{"formula": "bixbyite diindium trioxide", "sg": "Ia-3", "case": "Ag on the In site (Ag_In), charge -1, spin 1/2, on the In site with 6 O at a mean 2.19 Å, about C2 symmetry, nucleus: In with 6 O at 2.09 to 2.22 Å, 3.43 Å from the atom with the most spin, mean of 2 alike", "xc": "DD-PBE0 on HSE06 geometries", "CQ(¹¹⁵In) [MHz]": 151, "net spin within the atom's Voronoi cell [electrons]": -0.001}